PBEsol run on Ni4Cd3Si3 (space group Pm), +0.8% biaxial strain in the (100) plane finished: volume = 14.6 Å³/atom